Simulation summary

Q: What does LDA give for FeBi₂ [I4/mcm] (spins 90° spiral)?
A: The DOS near EF (about ±0.4 eV) is 1.082 states/eV per atom and the maximum local spin moment is 2.314 μ_B.

Task: estimate the HSE06+D3 result for Ga₃AlTeSe₃ [P3m1].
Answer: CBM effective mass 0.20 m0

Task: estimate the HSE06 result for Rb2Ga2As2O [C2/m].
Answer: enthalpy of formation -0.92 eV/atom

Task: estimate the PBEsol result for HfTa₂N [P4/nmm].
Answer: atomic volume 14.8 Å³ per atom

Q: What does MACE-MPA-0 (machine-learned potential) give for TiGa7 [Fm-3m] (+1% biaxial strain in the (001) plane)?
A: The ΔE vs. the undeformed cell is 1.028 meV atom⁻¹ and the mean biaxial stress (tension positive) is 0.945 GPa.

Task: estimate the GFN1-xTB (tight binding) result for PtNb2S6 [C2/m].
Answer: DOS near EF (about ±0.2 eV) 0.249 states/eV per atom

Q: What does MACE-MPA-0 (machine-learned potential) give for YPd5Al4 [P4/mmm] (-0.75% uniaxial strain along [100])?
A: The ΔE vs. the undeformed cell is 0.170 meV atom⁻¹ and the uniaxial normal stress (compression negative) is -0.465 GPa.

Task: estimate the PBEsol result for Fe₅PdNi₆ [Immm].
Answer: enthalpy of formation -0.04 eV/atom

Task: estimate the PBEsol result for Ca2Ir4GaSi3 [P-4m2].
Answer: enthalpy of formation -0.85 eV/atom

Task: estimate the r2SCAN result for SrPtCuGa₂ [P4/nmm].
Answer: atomic volume 19.4 Å³ per atom

Q: What does PET-MAD-S 1.6 (machine-learned potential) give for MgGeS₂ [P4/mmm]?
A: The single-crystal elastic constant C44 is 36.25 GPa, the polycrystalline Poisson's ratio ν (Hill average) is 0.234, the longitudinal acoustic velocity (polycrystalline average) is 6.068 km/s, the transverse sound velocity vt of the polycrystalline aggregate is 3.574 km/s and the elastic-constant Debye temperature TD is 441.9 K.

Q: What does PBEsol give for Hf₄Mo₃ [C2/m]?
A: The DOS near EF (about ±0.2 eV) is 1.121 states/eV per atom.